a-Ga-Zn-O (cation ratio Ga:Zn = 2:1), O atom (bonded to 1 Ga and 2 Zn; 2.83 Å from the defect) at an O vacancy with one H 2.2 Å away (charge -1; as H on metal; the missing O was bonded to 2 Ga and 1 Zn; the metals nearest to the vacant site are Ga at 1.2 Å, Zn at 1.9 Å, Ga at 2.4 Å, Ga at 2.7 Å and Zn at 3.1 Å) by r²SCAN (remark: not checked against measurements; a learned potential made the glass; metals trap two of the electrons; without the cell's charged background, about 0.2 eV higher per unit of positive charge; with the core hole its sign may differ) -> ΔE_B(O 1s, initial state) with respect to the pristine-film O average -0.43 eV, initial-state O 1s core-level binding energy shift relative to the same atom in the defect-free structure 0.09 eV
amorphous InGaZnO4 (cooled at 3 K/ps), O atom (bonded to 1 Ga and 2 Zn; 3.60 Å from the defect) at an O vacancy holding one H (charge -1; as H on metal; the missing O was bonded to 3 Ga; nearest metals Ga at 1.7 Å, Ga at 2.0 Å, Ga at 2.2 Å, Ga at 3.0 Å and Zn at 3.3 Å) by r²SCAN (remark: not checked against measurements; a learned potential made the glass; metals trap two of the electrons, and in HSE06 such forms are almost never as stable as charge +1; without the cell's charged background, about 0.2 eV higher per unit of positive charge; with the core hole its sign may differ) -> ΔE_B(O 1s, initial state) with respect to the pristine-film O average -0.38 eV, initial-state O 1s core-level binding energy shift relative to the same atom in the defect-free structure -0.11 eV
a-In-Ga-O (cation ratio In:Ga = 2:1), O atom (bonded to 2 In and 1 Ga; 2.98 Å from the defect) at an O vacancy holding one H (charge +1; as H on metal; the missing O was bonded to 1 In and 2 Ga; nearest metals Ga at 1.9 Å, Ga at 2.5 Å, In at 2.6 Å, In at 2.9 Å and Ga at 3.6 Å) by r²SCAN (remark: not checked against measurements; a learned potential made the glass; without the cell's charged background, about 0.2 eV higher per unit of positive charge; with the core hole its sign may differ) -> ΔE_B(O 1s, initial state) with respect to the pristine-film O average -0.04 eV, initial-state O 1s core-level binding energy shift relative to the same atom in the defect-free structure -0.05 eV
In-Ga-Zn oxide (amorphous, 1:2:1 metal atomic ratio), O atom (bonded to 1 In and 2 Ga; 2.81 Å from the defect) at an O vacancy (charge 0; the missing O was bonded to 2 Ga and 1 Zn; nearest metals Zn at 1.6 Å, Ga at 1.7 Å, Ga at 2.3 Å, Ga at 2.8 Å and Zn at 3.7 Å) by r²SCAN (remark: not checked against measurements; a learned potential made the glass; with the core hole its sign may differ) -> ΔE_B(O 1s, initial state) with respect to the pristine-film O average -0.07 eV, initial-state O 1s core-level binding energy shift relative to the same atom in the defect-free structure -0.20 eV
In-Ga-Zn oxide (amorphous, 1:4:1 metal atomic ratio), O atom (bonded to 3 Ga; 3.34 Å from the defect) at interstitial H (charge -1; as H on metal; nearest metals Ga at 1.7 Å, Zn at 1.9 Å, Ga at 2.5 Å, Ga at 2.6 Å and Ga at 3.2 Å) by r²SCAN (remark: not checked against measurements; a learned potential made the glass; usually not the lowest form at this charge; without the cell's charged background, about 0.2 eV higher per unit of positive charge; with the core hole its sign may differ) -> ΔE_B(O 1s, initial state) with respect to the pristine-film O average 0.59 eV, initial-state O 1s core-level binding energy shift relative to the same atom in the defect-free structure -0.10 eV
amorphous In-Ga oxide (In:Ga = 1:2), O atom (bonded to 1 In and 2 Ga; 3.44 Å from the defect) at an O vacancy holding one H (charge -1; as H on metal; the missing O was bonded to 2 In and 1 Ga; nearest metals In at 1.6 Å, Ga at 1.8 Å, In at 2.5 Å, Ga at 3.1 Å and Ga at 3.3 Å) by r²SCAN (remark: not checked against measurements; a learned potential made the glass; metals trap two of the electrons, and in HSE06 such forms are almost never as stable as charge +1; without the cell's charged background, about 0.2 eV higher per unit of positive charge; with the core hole its sign may differ) -> ΔE_B(O 1s, initial state) with respect to the pristine-film O average -0.12 eV, initial-state O 1s core-level binding energy shift relative to the same atom in the defect-free structure -0.01 eV
a-In-Zn-O (cation ratio In:Zn = 1:3), O atom (bonded to 4 Zn; 3.26 Å from the defect) at an O vacancy with one H 3.0 Å away (charge -1; as H on metal; the missing O was bonded to 1 In and 3 Zn; the metals nearest to the vacant site are Zn at 1.4 Å, Zn at 1.5 Å, In at 2.1 Å, Zn at 2.5 Å and Zn at 3.2 Å) by r²SCAN (remark: not checked against measurements; a learned potential made the glass; it may ionize in a larger cell; metals trap two of the electrons, and in HSE06 such forms are almost never as stable as charge +1; without the cell's charged background, about 0.2 eV higher per unit of positive charge; with the core hole its sign may differ) -> ΔE_B(O 1s, initial state) with respect to the pristine-film O average 0.41 eV, initial-state O 1s core-level binding energy shift relative to the same atom in the defect-free structure -0.19 eV
amorphous In-Zn oxide (In:Zn = 2:1), O atom (bonded to 1 In and 3 Zn; 2.92 Å from the defect) at an O vacancy holding two H (charge +2; as one H on metal and a hydroxyl; the missing O was bonded to 2 In and 2 Zn; nearest metals Zn at 2.2 Å, In at 2.2 Å, Zn at 2.3 Å, In at 2.6 Å and In at 2.9 Å) by r²SCAN (remark: not checked against measurements; a learned potential made the glass; includes a lasting rearrangement of the glass; without the cell's charged background, about 0.2 eV higher per unit of positive charge; with the core hole its sign may differ) -> ΔE_B(O 1s, initial state) with respect to the pristine-film O average 0.03 eV, initial-state O 1s core-level binding energy shift relative to the same atom in the defect-free structure 0.20 eV
amorphous In-Zn oxide (In:Zn = 1:2), O atom (neighbours Zn at 1.96 Å (which has 4 O), In at 2.06 Å (5 O), In at 2.09 Å (6 O); 2.58 Å from the defect) at an O vacancy with two H 4.3 Å away (charge 0; as two H on metals; the missing O was bonded to 4 In; the metals nearest to the vacant site are In at 2.2 Å, In at 2.7 Å, In at 2.7 Å, In at 2.9 Å and Zn at 3.0 Å) by r²SCAN (remark: not checked against measurements; a learned potential made the glass; includes a lasting rearrangement of the glass; with the core hole its sign may differ) -> ΔE_B(O 1s, initial state) with respect to the pristine-film O average -0.14 eV, initial-state O 1s core-level binding energy shift relative to the same atom in the defect-free structure -0.90 eV
a-In-Ga-O (cation ratio In:Ga = 1:5), O atom (bonded to 3 Ga; 2.88 Å from the defect) at an O vacancy (charge +2; the missing O was bonded to 3 Ga; nearest metals Ga at 1.4 Å, Ga at 2.2 Å, Ga at 2.4 Å, Ga at 3.4 Å and Ga at 3.5 Å) by r²SCAN (remark: not checked against measurements; a learned potential made the glass; the structure isn't a minimum in HSE06; includes a lasting rearrangement of the glass; without the cell's charged background, about 0.2 eV higher per unit of positive charge; with the core hole its sign may differ) -> ΔE_B(O 1s, initial state) with respect to the pristine-film O average -0.13 eV, initial-state O 1s core-level binding energy shift relative to the same atom in the defect-free structure 0.09 eV
amorphous Ga-Zn oxide (Ga:Zn = 1:1), O atom (bonded to 1 Ga and 2 Zn; 3.90 Å from the defect) at interstitial H (charge +1; as a hydroxyl; nearest metals Ga at 2.4 Å, Ga at 2.4 Å, Zn at 2.5 Å, Zn at 2.6 Å and Zn at 2.9 Å) by r²SCAN (remark: not checked against measurements; a learned potential made the glass; without the cell's charged background, about 0.2 eV higher per unit of positive charge; with the core hole its sign may differ) -> ΔE_B(O 1s, initial state) with respect to the pristine-film O average -0.29 eV, initial-state O 1s core-level binding energy shift relative to the same atom in the defect-free structure -0.07 eV
amorphous In2O3, O atom (bonded to 3 In; 3.36 Å from the defect) at an O vacancy holding two H (charge +2; as one H on metal and a hydroxyl; the missing O was bonded to 3 In; nearest metals In at 2.2 Å, In at 2.3 Å, In at 2.4 Å, In at 3.2 Å and In at 3.2 Å) by r²SCAN (remark: not checked against measurements; a learned potential made the glass; without the cell's charged background, about 0.2 eV higher per unit of positive charge; with the core hole its sign may differ) -> ΔE_B(O 1s, initial state) with respect to the pristine-film O average -0.45 eV, initial-state O 1s core-level binding energy shift relative to the same atom in the defect-free structure 0.08 eV
amorphous In-Zn oxide (In:Zn = 1:5), O vacancy holding two H (charge +2) by r²SCAN (remark: not checked against measurements; a learned potential made the glass; without the cell's charged background, about 0.2 eV higher per unit of positive charge; with the core hole its sign may differ; some sites include a lasting rearrangement of the glass) -> site-averaged initial-state chemical shift of the O 1s binding energy (mean for O up to 4 Å from the defect, OH groups excluded, relative to their own defect-free values, 6 defect sites) 0.10 eV, initial-state ΔE_B(O 1s) (mean for non-hydroxyl O within 4 Å of the defect, referenced to the same atoms in the defect-free cell, lowest of 6 sites) 0.04 eV, initial-state O 1s ⟨E_B(with defect) − E_B(without defect)⟩ over the same non-OH O atoms within 4 Å of the defect (maximum of 6 sites) 0.17 eV
amorphous Ga2O3 (a-Ga2O3), O atom (bonded to 3 Ga; 2.49 Å from the defect) at an O vacancy (charge +2; the missing O was bonded to 3 Ga; nearest metals Ga at 1.9 Å, Ga at 2.4 Å, Ga at 2.7 Å, Ga at 3.0 Å and Ga at 3.2 Å) by r²SCAN (remark: not checked against measurements; a learned potential made the glass; without the cell's charged background, about 0.2 eV higher per unit of positive charge; with the core hole its sign may differ) -> ΔE_B(O 1s, initial state) with respect to the pristine-film O average 0.30 eV, initial-state O 1s core-level binding energy shift relative to the same atom in the defect-free structure 0.17 eV
In-Ga-Zn oxide (amorphous, 1:3:6 metal atomic ratio), O atom (bonded to 1 Ga and 2 Zn; 3.02 Å from the defect) at an O vacancy holding one H (charge -1; as H on metal; the missing O was bonded to 1 Ga and 3 Zn; nearest metals Zn at 1.5 Å, Ga at 1.7 Å, Zn at 2.0 Å, Zn at 2.3 Å and Ga at 3.4 Å) by r²SCAN (remark: not checked against measurements; a learned potential made the glass; metals trap two of the electrons, and in HSE06 such forms are almost never as stable as charge +1; without the cell's charged background, about 0.2 eV higher per unit of positive charge; with the core hole its sign may differ) -> ΔE_B(O 1s, initial state) with respect to the pristine-film O average -0.52 eV, initial-state O 1s core-level binding energy shift relative to the same atom in the defect-free structure -0.58 eV
In-Ga-Zn oxide (amorphous, 5:1:6 metal atomic ratio), O atom (bonded to 2 In and 2 Zn; 3.41 Å from the defect) at interstitial H (charge +1; as a hydroxyl; nearest metals Zn at 2.4 Å, Ga at 2.5 Å, In at 2.7 Å, In at 2.7 Å and In at 3.0 Å) by r²SCAN (remark: not checked against measurements; a learned potential made the glass; includes a lasting rearrangement of the glass; without the cell's charged background, about 0.2 eV higher per unit of positive charge; with the core hole its sign may differ) -> ΔE_B(O 1s, initial state) with respect to the pristine-film O average 0.45 eV, initial-state O 1s core-level binding energy shift relative to the same atom in the defect-free structure 0.12 eV
In-Ga-Zn oxide (amorphous, 2:1:3 metal atomic ratio), O atom (neighbours In at 2.14 Å (which has 5 O), In at 2.24 Å (6 O), In at 2.26 Å (5 O), In at 2.30 Å (6 O)), defect-free, quenched sample 4 by r²SCAN (remark: not checked against measurements; a learned potential made the glass) -> ΔE_B(O 1s, initial state) with respect to the pristine-film O average 0.15 eV
a-In-Ga-O (cation ratio In:Ga = 1:1), O atom (bonded to 1 In and 2 Ga; 3.46 Å from the defect) at an O vacancy (charge +2; the missing O was bonded to 1 In and 2 Ga; nearest metals Ga at 1.9 Å, Ga at 2.1 Å, In at 2.4 Å, In at 3.4 Å and In at 3.6 Å) by r²SCAN (remark: not checked against measurements; a learned potential made the glass; without the cell's charged background, about 0.2 eV higher per unit of positive charge; with the core hole its sign may differ) -> ΔE_B(O 1s, initial state) with respect to the pristine-film O average 0.02 eV, initial-state O 1s core-level binding energy shift relative to the same atom in the defect-free structure 0.24 eV
In-Ga-Zn oxide (amorphous, 5:1:3 metal atomic ratio), O atom (bonded to 4 In; 3.17 Å from the defect) at interstitial H (charge -1; as a hydroxyl; nearest metals In at 2.5 Å, In at 2.6 Å, In at 2.6 Å, Ga at 2.7 Å and Zn at 3.0 Å) by r²SCAN (remark: not checked against measurements; a learned potential made the glass; it may ionize in a larger cell; metals trap two of the electrons, and in HSE06 such forms are almost never as stable as charge +1; without the cell's charged background, about 0.2 eV higher per unit of positive charge; with the core hole its sign may differ) -> ΔE_B(O 1s, initial state) with respect to the pristine-film O average 0.10 eV, initial-state O 1s core-level binding energy shift relative to the same atom in the defect-free structure 0.18 eV
In-Ga-Zn oxide (amorphous, 10:1:1 metal atomic ratio), O atom (bonded to 3 In; 3.10 Å from the defect) at interstitial H (charge +1; as a hydroxyl; nearest metals In at 2.8 Å, Zn at 2.8 Å, In at 2.9 Å, Ga at 3.4 Å and In at 3.7 Å) by r²SCAN (remark: not checked against measurements; a learned potential made the glass; includes a lasting rearrangement of the glass; without the cell's charged background, about 0.2 eV higher per unit of positive charge; with the core hole its sign may differ) -> ΔE_B(O 1s, initial state) with respect to the pristine-film O average -0.33 eV, initial-state O 1s core-level binding energy shift relative to the same atom in the defect-free structure 0.09 eV
In-Ga-Zn oxide (amorphous, 2:3:1 metal atomic ratio), O vacancy holding two H (charge 0) by r²SCAN (remark: not checked against measurements; a learned potential made the glass; with the core hole its sign may differ; some sites include a lasting rearrangement of the glass) -> average over 8 defect sites of the mean initial-state O 1s core-level binding-energy shift of O atoms within 4 Å of the defect, relative to the same atoms without the defect 0.00 eV, initial-state chemical shift of the O 1s binding energy (average for neighbouring O atoms up to 4 Å from the defect, relative to their own defect-free values, lower end of the range over 8 sites) -0.06 eV, initial-state O 1s binding energy shift (averaged over O atoms within 4 Å of the defect, relative to the same atoms in the defect-free structure, maximum of 8 sites) 0.15 eV, scatter (1σ) of the initial-state O 1s binding-energy shift among 8 sites, each averaged over the O within 4 Å of the defect, relative to the same atoms without it 0.07 eV
a-In-Ga-O (cation ratio In:Ga = 3:1), O atom (bonded to 2 In and 1 Ga; 3.57 Å from the defect) at an O vacancy (charge +2; the missing O was bonded to 3 In and 1 Ga; nearest metals In at 1.9 Å, In at 2.2 Å, Ga at 2.4 Å, In at 2.6 Å and In at 3.3 Å) by r²SCAN (remark: not checked against measurements; a learned potential made the glass; without the cell's charged background, about 0.2 eV higher per unit of positive charge; with the core hole its sign may differ) -> ΔE_B(O 1s, initial state) with respect to the pristine-film O average 0.10 eV, initial-state O 1s core-level binding energy shift relative to the same atom in the defect-free structure 0.20 eV
In-Ga-Zn oxide (amorphous, 2:1:1 metal atomic ratio), O atom (bonded to 1 In and 2 Ga; 2.80 Å from the defect) at an O vacancy with one H 3.1 Å away (charge -1; as H on metal; the missing O was bonded to 1 Ga and 2 Zn; the metals nearest to the vacant site are Zn at 1.6 Å, Ga at 1.6 Å, Zn at 2.2 Å, Zn at 2.6 Å and In at 3.3 Å) by r²SCAN (remark: not checked against measurements; a learned potential made the glass; the structure isn't a minimum in HSE06; it may ionize in a larger cell; metals trap two of the electrons, and in HSE06 such forms are almost never as stable as charge +1; without the cell's charged background, about 0.2 eV higher per unit of positive charge; with the core hole its sign may differ) -> ΔE_B(O 1s, initial state) with respect to the pristine-film O average 0.24 eV, initial-state O 1s core-level binding energy shift relative to the same atom in the defect-free structure 0.01 eV
a-In-Zn-O (cation ratio In:Zn = 5:1), O atom (bonded to 3 In and 1 Zn; 3.76 Å from the defect) at an O vacancy holding two H (charge 0; as two H on metals; the missing O was bonded to 3 In; nearest metals In at 1.8 Å, In at 2.3 Å, In at 2.4 Å, In at 3.1 Å and In at 3.3 Å) by r²SCAN (remark: not checked against measurements; a learned potential made the glass; with the core hole its sign may differ) -> ΔE_B(O 1s, initial state) with respect to the pristine-film O average 0.31 eV, initial-state O 1s core-level binding energy shift relative to the same atom in the defect-free structure 0.19 eV